Calculated properties

compound; space group; system; functional; remark; result
amorphous organosilicate dielectric (SiCOH) averaging 0.67 methyl groups per silicon atom (simulated as Si₂₇C₁₈O₄₅H₅₄); -; reaction Si-O + H2S → Si-SH + H-O of one molecule with one Si-O bond, scission of a representative 1.62 Å bond, with 3 O and 1 C around the attacked silicon and 2 Si subtending 150° at the leaving oxygen; r2SCAN on r2SCAN+rVV10 geometries; "barely checked against measurements; the glass is a bond-switching model; probably about 0.2 eV too low, to judge by coupled cluster on molecules"; "transition-state energy (relative to the free gas and the empty glass) 2.17 eV; activation barrier (from the molecule's lowest state beside the bond) 2.25 eV"
reaction CH₃C(CH₂)(CH₃)NH₂* + O* → CH₃C(CH)(CH₃)NH₂* + OH* on the Mo(110) surface; -; -; rev-vdW-DF2; -; "C-H distance in the transition state (breaking bond) 1.56 Å; H-O distance in the transition state (forming bond) 1.19 Å; magnitude of the transition state's imaginary frequency (rigid slab) 1311 cm-1; net Bader charge on the adsorbate in the transition state -1.43 e; zero-point correction to the forward barrier -0.15 eV"
bare Ru(0001) surface; -; "reaction AlH3(NMe3) → AlH2(NMe3)* + H* (AlH3(NMe3) = trihydrido(trimethylamine)aluminium) at a full inhibitor layer of aniline (bound by aniline → C6H6N* + ½ H2; 1.9 per nm²), less one molecule per cell,, lateral cell area: 1.57 nm²"; r2SCAN+rVV10; -; "Bader charge of the reacting Ru atom at the transition state -0.49 e; Bader charge of the reacting Al atom at the transition state 2.20 e; Bader charge of the reacting H atom at the transition state -0.27 e"
bare Mo(110) versus α-cristobalite SiO2(101) with 4.9 Si-H per nm²; -; initial uptake of MoCl5 with no inhibitor, precursor partial pressure 10 Pa; transition-state theory on r2SCAN+rVV10 (no better than guessing on published processes); "this method missed its lab check on sticking probabilities; first steps on ideal surfaces, not a film's selectivity; the limits are for a further step that takes 1 s or no time; this approach missed its lab check on selectivity; uptake on Mo(110) may be too high"; "lower limit of log10 of the uptake rate on Mo(110) over that on H-terminated cristobalite (250 °C) 9; lower limit of log10 of the uptake rate on Mo(110) over that on H-terminated cristobalite (400 °C) 8; lower limit of log10 of the uptake rate on Mo(110) over that on H-terminated cristobalite (550 °C) 7.4; upper limit of log10 of the uptake rate on Mo(110) over that on H-terminated cristobalite (250 °C) 13.2; upper limit of log10 of the uptake rate on Mo(110) over that on H-terminated cristobalite (400 °C) 11.3; upper limit of log10 of the uptake rate on Mo(110) over that on H-terminated cristobalite (550 °C) 10.1"
amorphous TiO₂ with 4.1 OH per 100 Å² of surface; -; "HfCl4 adsorbed on a full inhibitor layer of butanethiol (bound by BuSH + OH* → C4H9S* + H2O; 2.7 per nm²), lateral cell area: 1.46 nm²"; HSE06-D3(BJ)//r2SCAN+rVV10; "not checked against measurements; one patch of a glass that a learned potential made"; molecular adsorption energy (negative if bound) -2.26 eV
gaseous FeBr2⁺; -; sextet, cation of: iron dibromide; B2GP-PLYP-D3(BJ)//ωB97X-D3(BJ); the quartet is spin-contaminated, so the true gap may differ much; electronic energy of the quartet relative to the sextet 0.72 eV
the gas-phase dissociative ionization e⁻ + TiCp(OH) → Ti(OH)⁺ + Cp + 2 e⁻; -; -; PBE0-D3(BJ)//ωB97X-D3(BJ); "not checked against measurements; an electronic state is unsure"; thermochemical threshold energy at 0 K 10.88 eV
HfO₂; Pca2₁, #29; V_O, charge -1, spin 1/2, on the O site with 4 Hf at a mean 2.18 Å, about C1 symmetry, nucleus: Hf with 6 O at 2.04 to 2.23 Å, 3.38 Å from the atom with the most spin; PBEsol on HSE06 geometries; "hardly checked against measurements for such a metal; the electron may be partly the host's own; the orbital term is left out, and may be large; the isotropic part lacks core polarization"; "isotropic ¹⁷⁷Hf hyperfine coupling a 53.3 MHz; axial ¹⁷⁷Hf hyperfine coupling b (A∥ = a + 2b) 4.61 MHz"
reactant complex of the gas-phase reaction Hf(CH3)2Cp2 + HOSiH2OSiH2OH → Hf(OSiH2OSiH2OH)(CH3)Cp2 + CH4; -; "singlet; second reactant: a molecular model of a pair of neighbouring silanols; surface modeled: silica"; ωB97X-D3(BJ); -; "H-C distance (bond that the reaction forms) 2.08 Å; H-C Mayer bond order (bond that the reaction forms) 0.11"
wurtzite AlN with Mg on 16.7% of the cation sites and Si on 16.7% of the cation sites; -; (0001) film at +3% biaxial strain, one quasi-random Al32Mg8Si8N48 cell; DFT-LDA; not checked against measurements; "lattice constant a 3.193 Å; lattice constant c 4.846 Å"
diamond cubic Si; -; Au_Si, charge +1, spin 1, about Cs symmetry, nucleus: Si with 4 Si at 2.34 to 2.36 Å, 3.88 Å from the atom with the most spin, mean of 2 alike; r2SCAN on HSE06 geometries; the ground state is unsure; net spin on the atom (in its Voronoi cell) 0.036 electrons
SiC; F-43m; Sb on Si's site at the antiphase boundary on (110), after sliding sideways from the ideal structure, charge +1; HSE06 on r2SCAN geometries; "not checked against measurements; the reference site may not be converged"; segregation energy (on the site nearest the fault plane, negative if bound) -0.542 eV